Calculated properties

According to DFT (r2SCAN), CGe$_2$Si$_5$ (I$\bar{4}$2m) (shear strain of +2.25% between the [110] and [001] directions) has an elastic strain energy of 2.749 meV per atom and a stress in shear of 2.216 GPa.
According to DFT (r2SCAN), Ag2CuIn (P4/mmm) has a lowest zone-centre optic mode frequency (negative when imaginary) of 72.83 cm^-1.
According to hybrid DFT (HSE06), BaLaCu$_2$Zn$_2$ (P$\bar{3}$m1) has an atomic volume of 25.0 Å^3/atom.
At the rev-vdW-DF2 level, NaLaIn2Cl6 (#146) shows a harmonic mean of the directional hole effective masses of 2.790 m0.
At the DFT (LDA) level, Fe$_5$SiAs (P4/mmm) (under biaxial strain of -3% in the (001) plane) shows a total magnetic moment per atom of 1.20 μ_B/atom.
According to HISS, MgSnZn$_3$O$_5$ (Imm2) (remark: doubtful) has a calculated direct band gap of 1.135 eV.
According to MACE-MPA-0 (machine-learned potential), Mg3RuGa3Ge2 (P-62m) (remark: without LO-TO splitting) has a highest Γ-point phonon frequency of 202 cm^-1.
At the DFT (PBEsol) level, AuAlO2 (Pna21) shows an incompressibility of 52 GPa.
According to DFT (PBEsol), SrP$_2$O$_6$ (strontium metaphosphate) (C2/m) has a harmonic mean of the directional hole effective masses of 2.606 m0.
According to DFT (r2SCAN), MgSe (R3m) (+2% uniaxial strain along [1-100]) has a ⟨ε$_⊥$⟩ of -0.675 %.
According to DFT (r2SCAN), CdPbGeO$_4$ (Pmc2$_1$) has a lowest zone-centre optic mode frequency (negative when imaginary) of 62.78 cm^-1.
According to DFT (LDA), Ru$_2$ZrN (Cmmm) (remark: doubtful) has a mean carrier speed at the Fermi energy of 3.514 10⁵ m/s.
At the DFT (r2SCAN) level, ordered Ga$_{0.8}$In$_{0.2}$As (I$\bar{4}$m2) shows a lowest zone-centre optic mode frequency (negative when imaginary) of 51.89 cm^-1.
According to DFT (r2SCAN), In2RbKAs2O (#8) (+0.75% shear deformation between [010] and [100]) has a lowest zone-centre optic mode frequency (negative when imaginary) of 66.41 cm^-1.
According to DFT (PBEsol), ordered Mg$_{0.5}$Cd$_{0.5}$Te$_{0.75}$S$_{0.25}$ (Pm) has a harmonic mean of the directional hole effective masses of 0.279 m0, an arithmetic mean of the Voigt and Reuss shear moduli of 8.87 GPa, a Young's modulus (Voigt–Reuss–Hill average) of 23.37 GPa, a Γ-point frequency of the computational cell's topmost phonon branch of 312.4 cm^-1, an enthalpy of mixing ΔH$_{mix}$ from the Pm end members MgCdTe$_2$ and MgCdS$_2$ of 1.767 meV per atom and a Poisson's ratio (Hill) of 0.318.
At the DFT (PBEsol) level, Sc$_2$HfMn (P4/mmm) shows a C$_{12}$ of 67.89 GPa, a C$_{13}$ of 67.06 GPa, a C$_{33}$ of 82.06 GPa, a C$_{44}$ of 46.30 GPa, a highest spin magnetic moment among all atomic sites of 1.774 Bohr magnetons and a Poisson's ratio (Hill) of 0.335.